Computed values

r2SCAN meta-GGA gives a hydroxyl's O at interstitial H (charge -1; with two electrons trapped on metals) in amorphous indium-gallium oxide (1:2 In:Ga) (remark: such values missed their lab check; a learned potential made the glass; some sites may ionize in a larger cell; some sites aren't minima in HSE06; most sites include a lasting rearrangement of the glass; most sites are probably less stable than at charge +1) a mean absolute ¹⁷O NQCC (C_Q) of 33 oxygen sites of 5.74 MHz, a ¹⁷O C_Q magnitude (min of 33 sites) of 2.45 MHz, a 33-site maximum of the magnitude of C_Q = eQV_zz/h for O-17 of 7.20 MHz, a site-to-site variation in the absolute ¹⁷O quadrupole coupling constant C_Q (1σ, 33 sites) of 1.16 MHz, a ¹⁷O NQCC magnitude abs(C_Q), averaged over the 6 sites where it is bonded to 2 Ga of 6.53 MHz and a ¹⁷O NQCC magnitude abs(C_Q), averaged over the 4 sites where it is bonded to 2 In of 6.26 MHz.
r2SCAN meta-GGA predicts that amorphous gallium zinc oxide (Ga:Zn = 1:2 in atomic ratio) with interstitial oxygen (at a site where it rests at charge 0 as a peroxide ion, with O bonded to Zn at 1.96 Å, Ga at 1.98 Å, and O bonded to Ga at 1.89 Å, Zn at 2.08 Å, Fermi level at the conduction band minimum, against ½O2) (remark: a learned potential made the glass; not checked against measurements, and a related check on crystals missed; one site in one model; the holes would rather be in the valence band) has a formation energy at charge 0 of 0.99 eV.
r2SCAN meta-GGA predicts that a vacancy of Sn in rutile SnO2 [P42/mnm] (net spin 1 μB at charge -3 and 0 μB at charge -4) (remark: an unsure charge correction; this method missed its lab check) has an ε(-3/-4) − Ev of 1.59 eV and an Ec − ε(-3/-4) of 0.19 eV.
DFT (PBEsol) predicts that O_Se–v_W in 2H-tungsten diselenide (2H polytype, at the measured lattice, charge -3, Cs symmetry, local vibrational mode: the 3rd highest of 4) (remark: may lie within the host's longitudinal optical band) has a harmonic wavenumber ν̃ of 314 cm⁻¹.
harmonic transition-state theory on optB88-vdW//rev-vdW-DF2 predicts that the reaction TiCpCl3* → TiCl3* + (Cp)* on Al-terminated Al3Ti(110) precovered with 17.1 Al per nm² (cell cross-section 1.4 nm^2) (remark: the same calculation in rev-vdW-DF2 missed its lab check on clean surfaces' barriers; the barrier may be too high, as the path starts above the reactants' lowest state; DFT didn't follow the whole path; may be too fast, as any rise to the separated fragments isn't counted) has a log10 of the rate constant of the forward reaction in s⁻¹ at 200 °C of -0.1, a log10 of the rate constant of the forward reaction in s⁻¹ at 300 °C of 2.2, a log10 of the rate constant of the forward reaction in s⁻¹ at 400 °C of 3.9 and a reactive sticking coefficient at 300 °C (log10) of -6.9.
HSE06 on r2SCAN geometries gives an In atom (bonded to 6 O; 3.07 Å from the defect) at an O vacancy holding two H (charge +2; as one H on metal and a hydroxyl; the missing O was bonded to 1 In and 2 Zn; nearest metals Zn at 1.9 Å, Zn at 2.0 Å, In at 2.1 Å, In at 3.3 Å and Ga at 3.4 Å) in amorphous indium gallium zinc oxide with an atomic ratio of In:Ga:Zn = 3:1:2 (remark: such values missed their lab check, which had only other elements; a learned potential made the glass) a ¹¹⁵In C_Q of -297 MHz.
r2SCAN meta-GGA predicts that a Si dangling bond (backed by two Si and one Ge, a centre of the Pb family) near the interface of SiO2 on Si0.5Ge0.5(001) strained to Si (0.9 Å into the Si0.5Ge0.5 from interface 1, total charge -1, reaction: Si-H + H in a bond of the channel → bare Si + H2) (remark: one path at one site in one model; the bonds that change differ from those named; the products have a lower arrangement; the same calculation in HSE06 missed its lab check) has an activation energy for the reverse reaction, Ea,r of 0.70 eV and a total-energy change from initial to final state of 0.11 eV.
r2SCAN meta-GGA gives an O atom (bonded to 2 In and 2 Ga; 3.38 Å from the defect) at an O vacancy holding one H (charge -1; as H on metal; the missing O was bonded to 1 In, 1 Ga and 2 Zn; nearest metals Zn at 1.8 Å, Zn at 1.9 Å, Ga at 2.1 Å, In at 2.4 Å and In at 3.4 Å) in amorphous In-Ga-Zn oxide (In:Ga:Zn = 2:3:1) (remark: not checked against measurements; a learned potential made the glass; metals trap two of the electrons, and in HSE06 such forms are almost never as stable as charge +1; without the cell's charged background, about 0.2 eV higher per unit of positive charge; with the core hole its sign may differ) an O 1s XPS binding energy shift (initial-state approximation) referenced to the mean of all O sites in the defect-free film of 0.58 eV and an O 1s BE shift (initial state only, same atom, defective minus pristine) of -0.24 eV.
rev-vdW-DF2 predicts that the reaction Zr(N(CH3)2)* → Zr(CH3NCH2)* + H* on Al-terminated D023-ZrAl3(110) (remark: the barrier may be too low, as DFT didn't follow the whole path) has a C-H bond length in the transition state (breaking bond) of 1.65 Å, an imaginary frequency of the transition state (magnitude, rigid slab) of 931 cm⁻¹, a q_Bader(ads) at the TS of -0.17 e and a zero-point energy correction to the forward activation energy of -0.15 eV.
DFT (PBEsol) predicts that diffusion of niobium in bulk rhodium (remark: the same calculation in r2SCAN missed its lab check) has an excess energy of Nb on a substitutional site over the most favorable Nb configuration there of 0.00 eV and an energy difference between the substitutional Nb–vacancy pair on Rh sites and the most stable state of Nb there of 1.94 eV.
DFT (PBEsol) predicts that the band of the O-H stretch of hydrogen-bonded OH bonded to Al and Si (one mode per cell) at the reacting site after the step O-SiMe3* + AlMe3 → O-AlMe2* + SiMe4 (earlier: SiMe3(NMe2) binds at O-H and loses NMe2 as HNMe2) on OH-terminated α-cristobalite SiO₂(101) with 4.9 single Si-OH groups per nm² (supercell cross-section 1.6 nm²) (remark: such values missed their lab check in r2SCAN+rVV10; the product may have lower forms) has a band position (harmonic approximation) of 3243 cm⁻¹.
RPBE gives Mg segregated to the coincidence interface between Cu(111) and C-terminated 3C-SiC(1̄1̄1̄) (0.72 nm² of interface per solute atom, surface cell ratio 13:9, relative rotation 13.9°, residual SiC strain -1.4% / -1.4%) (remark: the same calculation in r2SCAN missed its lab check; an idealized interface, with no sites tried inside the SiC) a Rice-Wang ΔW_sep per solute, solute retained on the cleaved Cu surface (< 0 embrittling) of 0.54 eV.
HSE06 hybrid DFT gives Mn on Li's site in ferroelectric LiNbO3 [R3c] (remark: a less sure level; less sure for a partly filled d or f shell; the host's gap is unsure; this method missed its lab check) an ε(+3/+2) − Ev of 2.17 eV, an Ec − ε(+3/+2) of 2.96 eV, an ε(+2/+1) − Ev of 2.66 eV, an Ec − ε(+2/+1) of 2.47 eV, an ε(+1/0) − Ev of 4.65 eV and an Ec − ε(+1/0) of 0.48 eV.
DD-r2SCAN gives Cl_O–Zn_Al in α-alumina [R3̄c] (most stable geometry for each charge state) (remark: the supercell may bias an open shell's anisotropy; not checked against measurements) a minimum principal component of the elastic dipole tensor, charge state +1, Fermi level at the valence band maximum (positive for expansion) of 24.2 eV, a P2 (principal elastic dipole components ordered P1 ≤ P2 ≤ P3, positive = expansive), q = +1, EF = E_VBM of 26.9 eV and an elastic dipole tensor, max. principal value (q = +1, EF at VBM, > 0 for expansion) of 38.5 eV.
HSE06 hybrid DFT predicts that oxygen vacancy with incorporated chlorine near the interface between amorphous HfO₂ and the amorphous SiO₂ beneath it (2.7 Å into the a-HfO₂ from interface 1) (remark: one site in one model; this method missed its lab check) has a +1/0 trap level above the valence band edge of amorphous HfO₂ of 4.49 eV.
r2SCAN with HSE06 band edges gives the C_Ga defect in cubic AlGa₇As₈ [F4̄3m] (ordered alloy, Wyckoff position 4a, coordinated by 4 As at an average distance of 2.46 Å, chemical potentials referenced to the elemental phases) (remark: not checked against measurements) a defect formation energy with EF halfway between the VBM and CBM of 4.94 eV and an energetically most favorable charge state, Fermi level halfway between VBM and CBM of 1 e.
PBE0-D3(BJ) on r2SCAN+rVV10 geometries gives the reaction C=C + HBr → C(Br)-CH of one molecule with one C=C bond in a-C:H (36 at.% H, C₉₆H₅₄) (C=C bond length 1.32 Å (typical site), attacked C coordination 3 C, partner C coordination 3 C at angles of 116° and 126° to the bond) (remark: the same calculation in r2SCAN+rVV10 missed its lab check on reaction energies; the glass is a bond-switching model) a ΔEr with respect to the isolated gas molecule and the empty glass host (exothermic if < 0) of 1.76 eV.
PBEsol on HSE06 geometries predicts that F_O–v_O in hexagonal lanthanum oxide (charge -3, spin 1, on the O site with 6 La at a mean 2.73 Å and the O site with 4 La at a mean 2.39 Å, about C1 symmetry, nucleus: La with 6 O at 2.31 to 2.72 Å and 1 F at 2.95 Å, 3.83 Å from the atom with the most spin) (remark: the ground state is unsure) has a ∫(ρ↑ − ρ↓) dV over the atom's Voronoi cell of 0.144 electrons.
LC-ωPBE-D3(BJ)/SMD//B3LYP-D4 gives Si(OH)₂F–OSi(OH)₃ + H₃O⁺(aq) (Si–O acid hydrolysis, SiO₂ cluster model) (microsolvated with 1 extra H2O, 1 mol·L⁻¹ etchant, associative (via adduct)) (remark: this method missed its lab check; with so few waters the separated reactants lie too high, so the etchant seems too reactive) a Gibbs free energy of association of the separated reactants into the reactant complex at 25 °C of 31.5 kJ mol⁻¹, a free energy of the Si–O bond-forming transition state TS1 relative to the isolated reactants at 25 °C of 65.2 kJ mol⁻¹, a relative Gibbs energy of intermediate 1 (adduct, 25 °C, separated reactants = 0) of 63.2 kJ mol⁻¹, a relative Gibbs energy of TS2 (hydrogen transfer, 25 °C, separated reactants as zero) of 90.7 kJ mol⁻¹, a ΔG(separated reactants → adduct Int2) at 25 °C of 89.6 kJ mol⁻¹ and a Gibbs free energy change at 25 °C from the isolated reactants to the third transition state (transfer of hydrogen) of 90.5 kJ mol⁻¹.
HSE06 hybrid DFT gives F_O–Lu_Hf in baddeleyite-type hafnium oxide (charge -1, spin 1/2, on the O site with 3 Hf at a mean 2.08 Å, about C1 symmetry, nucleus: O with 4 Hf at 2.12 to 2.29 Å, 2.13 Å from the atom with the most spin) a ¹⁷O isotropic hyperfine coupling constant of -4.24 MHz, an electron–nuclear dipolar coupling constant T for ¹⁷O (A∥ = A_iso + 2T) of -7.13 MHz, a nuclear quadrupole coupling constant of ¹⁷O of 0.38 MHz, an asymmetry of the EFG tensor of 0.72, a ∫(ρ↑ − ρ↓) dV over the atom's Voronoi cell of 0.090 electrons and a PAW-sphere p spin population of the atom of 0.021 electrons.
r2SCAN meta-GGA predicts that an O atom (bonded to 1 Ga and 3 Zn; 2.95 Å from the defect) at an O vacancy holding one H (charge +1; as H on metal; the missing O was bonded to 1 Ga and 3 Zn; nearest metals Zn at 1.7 Å, Zn at 2.1 Å, Zn at 2.2 Å, Ga at 3.0 Å and Zn at 3.4 Å) in amorphous gallium-zinc oxide (1:5 Ga:Zn) (remark: such values missed their lab check; a learned potential made the glass) has a ¹⁷O C_Q of -3.97 MHz and an asymmetry ηQ of the quadrupole coupling tensor of 0.74.
LAK on r2SCAN geometries predicts that an O atom (bonded to 3 In; to 4 In without the defect; 3.92 Å from the defect) at an O vacancy with one H 2.7 Å away (charge -1; as H on metal; the missing O was bonded to 2 In and 1 Ga; the metals nearest to the vacant site are In at 1.5 Å, Ga at 1.7 Å, In at 2.9 Å, Zn at 3.2 Å and In at 3.3 Å) in amorphous indium gallium zinc oxide with an atomic ratio of In:Ga:Zn = 3:1:1 (remark: such values missed their lab check; a learned potential made the glass; metals trap two of the electrons, and in HSE06 such forms are almost never as stable as charge +1; includes a lasting rearrangement of the glass) has a ¹⁷O C_Q of 3.44 MHz.
PBEsol on rescaled r2SCAN geometries predicts that P bound to the Si vacancy in cubic Ni₃Si (trinickel silicide) [Pm3̄m] (remark: not checked against measurements; the small cell strains the interstitial, raising its energy) has a log10 of the vacancy concentration per host atom required to trap 50% of the P at 100 °C of -85.5, a log10 of the vacancy concentration per host atom required to trap 50% of the P at 400 °C of -47.4 and a log10 of the vacancy concentration per host atom required to trap 50% of the P at 800 °C of -29.8.
r2SCAN ΔSCF on r2SCAN+rVV10 geometries gives a surface O atom (bonded to H and In, and to Ga of the adsorbate; donating an H bond to O; 2.0 Å below the adsorbate-free surface's top heavy atom) beside the adsorbed product of the step O-H* + O-GaEt2* → (O)2GaEt* + C2H6 (earlier: GaEt3 binds at O-H and loses Et as C2H6) on amorphous InGaZnO4 with 6.9 OH per nm² (coverage 0.86 per nm²) (remark: its lab check passed, but had no case like this; one small patch, and a learned potential made the glass; the surface is metastable, as it has a lower form; the product may have lower forms) an O 1s BE (vs. E_vac of the adsorbate-free surface, one-point calibration to experiment) of 536.10 eV, an O 1s relative binding energy (substrate line set to zero) of 1.55 eV, an initial-state component of the O 1s binding energy shift with respect to the substrate line of 0.77 eV and a final-state (screening) contribution to the O 1s binding energy shift from the substrate line of 0.78 eV.
HISS predicts that a Ga dangling bond (backed by two As and one O) with added O near the interface of Al2O3 on cation-terminated In0.5Ga0.5As(001) (0.4 Å inside In₀.₅Ga₀.₅As from interface 1, the cation-terminated top In₀.₅Ga₀.₅As (001) surface capped by Al₂O₃) (remark: one site in one model; one charge is only metastable; a lower structure may be missing; the passivant also bonds to other atoms; includes a wider rearrangement of the stack; the same calculation in HSE06 missed its lab check) has an Et − Ev (0/-1), In₀.₅Ga₀.₅As of -0.13 eV.
r2SCAN meta-GGA predicts that an In atom (bonded to 5 O; 3.56 Å from the defect) at interstitial H (charge -1; as a hydroxyl; nearest metals Zn at 2.2 Å, In at 2.4 Å, Zn at 2.4 Å, Zn at 2.7 Å and Zn at 3.0 Å) in amorphous In-Ga-Zn oxide (In:Ga:Zn = 1:1:2) (remark: such values missed their lab check, which had only other elements; a learned potential made the glass; it may ionize in a larger cell; metals trap two of the electrons, and in HSE06 such forms are almost never as stable as charge +1) has a ¹¹⁵In C_Q of -170 MHz and an asymmetry ηQ of the quadrupole coupling tensor of 0.84.
RPBE on r2SCAN geometries gives Au on W's site in amorphous W36Si14N50 (mean over sites) (remark: not checked against measurements; a learned potential made the glass; only 2 sites gave a value; sites were chosen for an easy hop of the host's atom) a barrier to jump into a neighbouring W vacancy of 0.90 eV.
rev-vdW-DF2//r2SCAN+rVV10 predicts that the reaction Fe* + 2 HCl(g) + PMe3(g) → FeCl2(PMe3)(g) + H2(g) at the added Fe atom (originally bonded to 4 Fe) on Fe(110) (one adatom) (1.44 nm^2 surface supercell) (remark: not checked against measurements) has an overall ΔE per removed atom of -1.19 eV.
PBEsol ΔSCF on r2SCAN+rVV10 geometries gives a C atom (bonded to 2 H, N and C; C-N 1.47 Å, C-C 1.53 Å; one of 3 alike) of intact adsorbed Zr(NEtMe)4 on bare Ru(0001) (coverage 0.63 per nm²) (remark: not checked against measurements) a core-level C 1s binding-energy shift (relative to C bonded to 2 H, N and C in gaseous Zr(NEtMe)4, after adding the adsorbate-free surface's work function) of -0.29 eV.
r2SCAN meta-GGA predicts that one extra Na atom in hexagonal TaSi₂ (tantalum disilicide) [P6₂22] (kick-out configuration on an Si site) has a Na magnetic moment of 0 μB, an Ω_rel of 23.9 Å3, a d_min(Na-Si) of 2.31 Å and a d_min(Na-Ta) of 2.54 Å.
HSE06 hybrid DFT predicts that a pair made of S incorporated on the C sublattice and vanadium incorporated on the Si sublattice in 4H-silicon carbide [P6₃mc] (4H polytype, charge +1, spin 1, on the quasi-cubic site of C and the quasi-cubic site of Si, about C3v symmetry, nucleus: V with 4 C at 1.98 to 2.48 Å and 1 S at 2.31 Å, part of the defect and with the most spin) (remark: not checked against measurements) has a CQ(⁵¹V) of -1.71 MHz and an asymmetry of the EFG tensor of 0.00.
PBE0-D3(BJ)//ωB97X-D3(BJ) gives the gas-phase reaction between SiF₄ and SiHCl yielding the insertion product SiHClFSiF₃ (remark: the same calculation in ωB97M-V missed its lab check on activation energies) a singlet TS enthalpy relative to isolated reactants (T = 298 K) of 21.9 kJ mol⁻¹.